Calculated properties

an M-phase (P21/c) Hf0.5Zr0.5O2 (011) film with 8 layers of metal ions and vacuum on both sides (Hf and Zr in alternate planes, with 1 × (O added as a peroxide) on each face per 38 Å² cell) was studied in r2SCAN+rVV10 (remark: not checked against measurements), where its mean bond length of peroxide O bound to 3 cations (at the face with the lower vacuum level) equals 2.31 Å and its mean Bader charge of peroxide O bound to 3 cations (at the face with the lower vacuum level) equals -0.77 e.